DFT results

Crystal  Space group  Functional  Result
CsTl2IF2  P2_1/m, No. 11  HSE06 hybrid DFT  calculated band gap 3.84 eV
FeAlSi  I4mm, No. 107  r2SCAN meta-GGA  interband ε2 (0.5 eV) 16; interband ε2 (0.75 eV) 9.1; interband ε2 (1 eV) 10; interband ε2 (1.25 eV) 11; interband ε2 (1.5 eV) 8.4; interband ε2 (2 eV) 11
BaMnTcO6  P312, No. 149  r²SCAN+U  mean electron effective mass 5.10 m_e
Pd6Sb2P  P-62m, No. 189  r2SCAN meta-GGA  states at Fermi level with spin-orbit coupling 0.54 per eV per atom